Simulation summary

With harmonic transition-state theory on RPBE//rev-vdW-DF2, we obtain for CH₃CH₂OH* → CH₃CHOH* + H* on Ru(0001) at a MeCp precoverage of 1.9 nm⁻² (slab cell with a surface area of 1.59 nm²) a log10 of the reverse rate constant in s⁻¹ at 300 °C, per site at unit coverages of 6.4.

With harmonic transition-state theory on rev-vdW-DF2, we obtain for Si₃H₈(a) → SiH₃SiHSiH₃(a) + H(a) on Si-terminated t-MoSi₂(112) predosed to a coverage of 6.5 Br atoms/nm² (slab cell with a surface area of 1.24 nm²) (remark: this method missed its lab check on clean surfaces' barriers; the surface itself rearranges; the layer rearranges into a higher form than its reference, and a lower one may exist; the layer has a lower arrangement that the search missed) a log10 of the reverse rate constant in s⁻¹ at 300 °C, per site at unit coverages of 2.2.

With harmonic transition-state theory on r2SCAN+rVV10//rev-vdW-DF2, we obtain for the reaction RhO(MeCp)* → Rh(MeCp)* + O* on Rh(211) (remark: the same calculation in rev-vdW-DF2 missed its lab check on barriers; an adsorbate's ring lies on the surface, and has nearly left its metal; the slab's lower magnetic state isn't used) a log10 of the reverse rate constant in s⁻¹ at 300 °C, per site at unit coverages of 8.0.

Calculations on SiH₃Cl* → SiH₂Cl* + H* over Ni/Si-terminated NiSi(111) carrying 1.9 dmap/nm² (1.54 nm² cell, dmap: 1-dimethylamino-2-propoxide) with harmonic transition-state theory on rev-vdW-DF2 (remark: this method missed its lab check on clean surfaces' barriers; the layer rearranges into a lower form than its reference; the layer has a lower arrangement that the search missed) yield a log10 of the reverse rate constant in s⁻¹ at 300 °C, per site at unit coverages of 3.6.